We ran RPBE on diffusion of Ag along the Cu(111)–TaN(0001) coincidence boundary, with N-terminated WC-type TaN (4:3 coincidence cell, rotation angle 30°, TaN strained by -0.6% and -0.6%) (remark: the same calculation in r2SCAN missed its lab check; an idealized interface) and found that its energy of the segregated solute minus that at its most stable site in bulk Cu is -0.08 eV.
When cobalt grain-boundary diffusion along the CSL Σ5 (310)[001] symmetric tilt boundary in face-centred cubic copper is calculated with RPBE (remark: the same calculation in r2SCAN missed its lab check), the energy of the segregated solute minus that at its most stable site in bulk Cu is -0.02 eV.
When S diffusion along the coincidence interface of Cu(001) with TiN(001) (13:9 coincidence cell, rotation angle 33.7°, TiN strained by 1.5% and 1.5%) is calculated with DFT-r2SCAN (remark: this method missed its lab check; an idealized interface), the energy of the segregated solute minus that at its most stable site in bulk Cu is -1.50 eV.